DFT results

According to PBEsol ΔSCF on r2SCAN+rVV10 geometries, a surface Hf atom (bonded to 6 O, and to N of the adsorbate; 1.8 Å below the adsorbate-free surface's top heavy atom) beside intact adsorbed HNMe2 on hydroxyl-covered monoclinic HfO2(-111) with OH densities of 2.3 nm⁻² (terminal) and 2.3 nm⁻² (bridging) (coverage 0.76 × 10¹⁴ cm⁻²) (remark: its lab check passed, but had no case like this; less sure for a transition metal in a compound) has a ΔBE(Hf 4f7/2) vs. the substrate peak of 0.12 eV.